- Tl2HgGeSe4 (I-42m, No. 121): r2SCAN+rVV10 ρ 7.66 g cm⁻³, formation energy with respect to competing phases -15 meV atom⁻¹, cohesive energy 2.94 eV atom⁻¹ [lab value: density = 7.716 g/cm³ (tetragonal, calculated from X-ray cell)]
- LiAl(CO3)2 (R-3, No. 148): r2SCAN ΔHf -2.1 eV atom⁻¹
- strontianite (SrCO3) (Pnma, No. 62): HSE06 calculated direct gap Eg^dir 6.50 eV, ρ 3.74 g cm⁻³, formation energy with respect to competing phases -461 meV atom⁻¹ [lab value: density = 3.7 g/cm³ (288 to 298 K)]
- NaLuF4 (I41/amd, No. 141): HSE06 calculated bandgap energy 9.1 eV